[PBEsol on HSE06 geometries] monoclinic HfO2 [P21/c], Nb on Hf's site next to interstitial O, charge -2, spin 1/2, about C1 symmetry, nucleus: Nb with 8 O at 2.03 to 2.37 Å, part of the defect and with the most spin (remark: not checked against measurements): quadrupole coupling eQVzz/h of ⁹³Nb = 71.6 MHz